At the r²SCAN level, RbCuHfS3 [Cmcm] shows a modulus of elasticity in shear of 30 GPa and an E-modulus of 73 GPa. At the r²SCAN level, Sc2BiTe [Pbcm] shows a modulus of elasticity in shear of 39 GPa and an E-modulus of 98 GPa.